According to HISS, F_O in low-density a-InGaZnO$_4$ (4.75 g/cm³) (threefold O site in the pristine host, with Ga at 1.82 Å and In at 2.07 and 2.17 Å) (remark: a learned potential made the glass; not checked against measurements; one site in one model) has a Fermi level, counted upwards from the conduction band minimum, at which the ion takes two electrons and parts into a neutral O vacancy and a distant ion (charge +1) of -0.08 eV.